Relaxed structures from a DFT study of the aqueous cleavage of the Ge-Ge bond of Ge(GeH3)(OH)2-GeH3 (a cluster model of germanium) by F⁻; 1 further explicit water

They can include metastable forms and fragments. Learned potentials proposed many of the starting structures.

The reactants' complex (1 F, 3 Ge, 10 H and 3 O atoms, charge -1, singlet), relaxed in B3LYP-D4 in a continuum of water:
17
pbc="F F F"
O 0.957 1.564 0.495
Ge -0.209 0.182 0.635
O -1.604 0.582 -0.474
Ge -1.1 0.237 2.904
Ge 0.852 -1.879 -0.162
F 1.736 1.69 -1.94
O -0.377 0.728 -2.956
H 1.307 1.626 -0.45
H -1.267 0.608 -1.405
H 0.02 -0.102 3.906
H -2.228 -0.802 3.045
H -1.658 1.638 3.223
H 1.231 -1.762 -1.652
H 2.129 -2.168 0.654
H -0.117 -3.067 0.009
H -0.165 -0.172 -3.245
H 0.491 1.098 -2.588

The products' complex (1 F, 3 Ge, 10 H and 3 O atoms, charge -1, singlet), relaxed in B3LYP-D4 in a continuum of water:
17
pbc="F F F"
O -1.947 -0.458 -0.678
Ge -1.153 0.238 0.888
O -2.836 0.569 1.519
Ge 0.245 2.008 -0.037
Ge 1.81 -1.6 -1.664
F -0.532 0.846 2.695
O -0.469 -1.396 1.353
H -1.258 -0.695 -1.317
H -2.741 0.939 2.41
H 0.371 1.899 -1.571
H -0.389 3.375 0.303
H 1.656 1.967 0.581
H 2.936 -1.72 -2.708
H 0.524 -1.13 -2.366
H 1.567 -2.973 -1.014
H 0.002 -1.29 2.194
H 2.212 -0.579 -0.589

An intermediate (1 F, 3 Ge, 10 H and 3 O atoms, charge -1, singlet), relaxed in B3LYP-D4 in a continuum of water:
17
pbc="F F F"
O -0.883 1.403 0.657
Ge 0.519 0.542 -0.389
O 0.984 2.171 -1.115
Ge 1.748 -0.227 1.574
Ge -0.899 -0.88 -1.783
F 2.091 -0.183 -1.489
O -2.162 -0.641 1.887
H -1.532 1.829 0.076
H 1.721 2 -1.723
H 3.179 0.356 1.566
H 1.874 -1.766 1.547
H 1.079 0.17 2.909
H -0.662 -0.588 -3.282
H -0.565 -2.37 -1.543
H -2.406 -0.688 -1.494
H -1.713 0.124 1.434
H -2.373 -1.252 1.166

An intermediate (1 F, 3 Ge, 10 H and 3 O atoms, charge -1, singlet), relaxed in B3LYP-D4 in a continuum of water:
17
pbc="F F F"
O 1.615 -1.899 0.189
Ge 1.507 -0.345 1.073
O 0.321 -0.516 2.41
Ge 1.432 1.695 -0.262
Ge -2.407 0.338 0.582
F 3.016 -0.461 2.029
O -0.272 -1.815 -1.806
H 0.966 -1.91 -0.561
H -0.575 -0.266 2.048
H 2.83 1.911 -0.86
H 1.037 2.843 0.675
H 0.383 1.472 -1.357
H -2.344 -0.362 -0.869
H -2.574 1.808 -0.03
H -3.98 0.085 0.743
H -1.001 -1.273 -1.438
H 0.046 -1.305 -2.567
